Simulation summary

1. Sc3CuGe3 (C2/m): r2SCAN+rVV10 bulk modulus B 105 GPa
2. Mn5Si3-type Zr5Si3 (P63/mcm), (0001) surface: DFT-r2SCAN work function Φ 3.24 eV
3. As8B15InP8 (C2, no. 5), (010) slab: DFT-r2SCAN E_surf 1.50 J/m^2
4. AgCdGaSe3 (Cm, no. 8): r2SCAN+rVV10 total magnetic moment per atom 0.00 μB/atom
5. ordered Ag2CdGe0.25Si0.75S4 (I-4m2, no. 119): r2SCANh formation energy -0.56 eV atom⁻¹
6. Li2Pt3Sc3 (P63/mcm, no. 193), (0001) slab: DFT-r2SCAN E_surf 1.16 J/m^2
7. C3Ta2Zr (Immm, no. 71), (010) slab: RPBE ΔE_ads(CO) at the RPBE level -0.569 eV
8. NaZr4Se8 (R-3m): DFT-r2SCAN volume per atom 27.4 Å³ per atom
9. BaSi6ON8 (Imm2): derived from HSE06, and from the study of self-trapping (r2SCAN, with the carrier's self-interaction removed), with any spin-orbit correction theoretical bandgap with any SOC correction, minus the depth of the hole polaron level 4.20 eV
10. LuMoO4 (C2/c): r2SCAN+U volume per atom 11.7 Å³ per atom
11. CSi64 (Cmm2, no. 35): DFT-r2SCAN volume per atom 20.0 Å³ per atom
12. Cs2Mg3P4Sn (Cm, no. 8): r2SCAN+rVV10 volume per atom 27.6 Å³ per atom